Computed values

Ir2Si [Fm-3m], (111) surface plane
functional: DFT-r2SCAN
work function: 5.21 eV

Ni8GeSi7 [P-1], (1-10) surface plane, without spin polarization
functional: DFT-r2SCAN
work function: 4.57 eV

HfTi2C2 [P-3m1], (0001) surface plane
functional: DFT-r2SCAN
work function: 4.51 eV

BaSrScGaSnO3 [P4/nmm], (001) surface
functional: DFT-r2SCAN
work function: 0.95 eV

K2Ba3Zr2Nb14O23F2 [I4/mmm], (001) surface plane
functional: DFT-r2SCAN
work function: 1.72 eV

MgIr2Al [P4/mmm], (103) surface
functional: DFT-r2SCAN
work function: 4.43 eV

MnTi3Te6 [R-3], (0001) surface plane
functional: DFT-r2SCAN
work function: 4.15 eV

Co3GaB [Pm-3m], (111) surface plane
functional: DFT-r2SCAN
work function: 4.95 eV

AcNi2B2 [I4/mmm], (103) surface plane, without spin polarization
functional: DFT-PBEsol
work function: 3.54 eV

Ba2RhH6 [Fm-3m], (110) surface plane
functional: DFT-r2SCAN
work function: 2.25 eV

TiFeCo2 [P4/mmm], (211) surface plane
functional: DFT-r2SCAN
work function: 4.08 eV

Fe3Al4 [C2/m], (100) surface
functional: DFT-r2SCAN
work function: 4.15 eV

CsBa3Ge4 [Pmmn], (001) surface plane
functional: DFT-r2SCAN
work function: 1.17 eV

Co3B [Pnma], (011) surface
functional: DFT-r2SCAN
work function: 4.75 eV

BaSc3S4 [I4/mmm], (100) surface plane
functional: DFT-r2SCAN
work function: 1.76 eV

Y5Ge3 [P63/mcm], (10-11) surface
functional: DFT-r2SCAN
work function: 3.09 eV

Zr2VAl3 [P63/mmc], (10-10) surface plane
functional: DFT-r2SCAN
work function: 3.72 eV

Eu3GaO [Imma], (031) surface plane
functional: DFT-r2SCAN
work function: 2.88 eV

Nb5Si3 [I4/mcm], (310) surface plane
functional: DFT-r2SCAN
work function: 4.02 eV

CsSc2Si2Te2 [P-3m1], (10-10) surface
functional: DFT-r2SCAN
work function: 3.28 eV

Mg2PtGa [Fm-3m], (210) surface plane
functional: DFT-r2SCAN
work function: 3.75 eV

YbNiSn [Pnma], (101) surface plane, without spin polarization
functional: DFT-r2SCAN
work function: 3.05 eV

NiNbO4 [C2/m], (40-1) surface plane
functional: DFT-r2SCAN
work function: 6.34 eV

Hf6Pt8N3 [P-3], (0001) surface plane
functional: DFT-r2SCAN
work function: 4.69 eV

YIrZn [Cmcm], (001) surface plane
functional: DFT-r2SCAN
work function: 3.76 eV

BaPd2Sn [Pnma], (102) surface plane
functional: DFT-r2SCAN
work function: 2.87 eV

MgRh2IrSnGe [Pnma], (210) surface plane
functional: DFT-r2SCAN
work function: 4.55 eV

ScW2N4 [Pnnm], (501) surface plane
functional: DFT-r2SCAN
work function: 3.94 eV

V6TcRu [I4/mmm], (314) surface plane
functional: DFT-r2SCAN
work function: 4.02 eV

Ta3Ag2Au2 [I4/mmm], (001) surface
functional: DFT-r2SCAN
work function: 3.56 eV

TiTa3S6 [P6322], (0001) surface plane
functional: r2SCAN+rVV10
work function: 3.09 eV

PdPtHg2 [Cmcm], (111) surface plane
functional: DFT-r2SCAN
work function: 4.69 eV